[HSE06] I1 O2 Sb1 Sr1 in Cmcm: theoretical smallest direct gap = 3.87 eV, theoretical density = 5.47 g/cm3, E_compound − E_competing phases = -42 meV per atom